Computed values

Crystal; Space group; Case; Theory; Remark; Static dielectric constant; experiment
pyrite-type SiN2; -; +1% uniaxial strain parallel to [110]; GGA-PBEsol; -; 11.2; -
Sr3AsBr3; Pm-3m; -; GGA-PBEsol; -; 10.7; -
Ac1 Al1 F6; R-3m, rhombohedral; 8 GPa; r2SCAN meta-GGA; -; 8.8; -
Al2 Ga1 N4 Y1; Pmm2, orthorhombic; fixed ScGaAl2N4 cell; r2SCAN meta-GGA; -; 9.8; -
zinc-blende ZnS; F-43m; -; r2SCAN+D4; -; 8.4; static permittivity = 8.3 (sphalerite, at 10^12 Hz)
NaZn2GaO4; I-42m; +2% biaxial strain in the (110) plane, other dimensions held; r2SCAN meta-GGA; -; 8.0; -
Br1 F2 Rb1; R-3m, rhombohedral; ε_biax = -2.25% in the (0001) plane, all other strains zero; r2SCAN meta-GGA; -; 4.9; -
CaBi2ZrO6; R3; at 4.5 GPa; GGA-PBEsol; -; 34.0; -
Ag2 F7 Na1 Ti1; Cm, monoclinic; -; r2SCAN meta-GGA; -; 11.1; -
potassium hexafluorobromate(V) (KBrF6); R-3, rhombohedral; -; r2SCAN meta-GGA; -; 8.0; -
In2Si2O7; C2/m; -2.4% uniaxial strain along [010], other dimensions held; GGA-PBEsol; -; 9.6; -
Cs1 Se4 Tl1 Y2; P-6m2, hexagonal; -; r2SCAN meta-GGA; -; 14.4; -
In1 Mg2 N4 P1; Pmn21, orthorhombic; -; GGA-PBEsol; -; 9.7; -
ditantalum pentoxide (Ta2O5); C2/m, monoclinic; biaxially strained by +1% in the (100) plane; GGA-PBEsol; -; 15.4; unstrained Ta2O5 (phase not stated): static permittivity = 25 (bulk material)
Cd1 Mg2 Te4 Zn1; Cm, monoclinic; -; GGA-PBEsol; -; 9.6; -
Zn3AsBr3; Pm; -; r2SCAN meta-GGA; -; 8.6; -
strontium metaplumbate (SrPbO3); R-3, rhombohedral; fixed BaPbO3 cell; r2SCAN meta-GGA; -; 15.9; -
zinc aluminate spinel; Fd-3m, cubic; uniaxial ε_[111] = -2.25%, ε⊥ = 0; r2SCAN meta-GGA; -; 8.2; unstrained ZnAl2O4 (spinel, Fd-3m): static permittivity = 8.5 (ceramic, at microwave frequency)
Tl2PdCl3Br; Amm2; +0.8% uniaxial strain along [001]; r2SCAN meta-GGA; -; 11.8; -
Al2 Si1 Te1; I-42d, tetragonal; -; GGA-PBEsol; doubtful; 13.6; -
Ge1 O4 Ti1; I-4m2, tetragonal; ε_biax = -3.6% in the (110) plane, all other strains zero; r2SCAN meta-GGA; -; 14.7; -
C4 La4 O3 S1; Cm, monoclinic; -; GGA-PBEsol; -; 17.3; -
H1 La1 O1; F-43m, cubic; -; DFT-LDA; -; 16.6; -
Al2 Ga1 In1 N4; R3m, rhombohedral; -; r2SCAN meta-GGA; -; 9.7; -